Calculated properties

Compound	Space group	Theory	Remark	Relative energy E_rel (reference: I-4m2 ordering) [meV atom⁻¹]
HfCrCN	No. 43	HSE12s	doubtful: it includes the strain energy of another functional's geometry	-10.70